r2SCAN+rVV10 predicts that a surface Cu atom (bonded to 7 Cu, and to Cl and Mo of the adsorbate; 0.1 Å above the adsorbate-free surface's top heavy atom; one of 4 alike) beside the adsorbed product of the step MoCl5 → MoCl4* + Cl* on clean Cu(110) (θ = 0.93 nm⁻²) (remark: the product may have lower forms) has a minimum bond distance r$_{min}$(Cu–Cu) of 2.47 Å, a d$_{max}$(Cu–Cu) of 2.55 Å, a bond length between surface Cu and adsorbate Cl of 2.24 Å and a bond length between surface Cu and adsorbate Mo of 2.97 Å.